Computed values

ωB97M-V//r2SCAN+rVV10 with a CCSD(T) cluster correction predicts that the etch step (*O)3SiF + HF(g) + NH3(g) → (*O)2SiF2 + *OH + NH3(g) (HF breaking the Si-O back bond, with NH3 as the proton's relay) on OH-covered SiO2 (101) surface (α-cristobalite model) with 4.9 (Si-O)3Si-OH groups per nm² (1.63 nm² cell) (remark: not checked against measurements; a proton is already shared or passed in the adsorbed state) has a total adsorption energy of both molecules before reaction, negative if bound of -1.36 eV.
rev-vdW-DF2//r2SCAN+rVV10 gives the reaction N-ZrCl3* + NH3 + NH3 → N-ZrCl2(NH2)* + NH3·HCl (co-reactant's ligand exchange; following N-H* + ZrCl4 → N-ZrCl3* + HCl; the grafted Zr is bonded to one N and three NH2 of the surface) on beta-Si3N4 (0001) surface, 6.0 NH2/nm² + 6.0 NH/nm² (1.50 nm² cell) (remark: not checked against measurements) an E_coads of both molecules before reaction, negative = bound of -0.87 eV and a ΔE_rxn from the separated reactants to the adsorbed products, prior to desorption of -0.35 eV.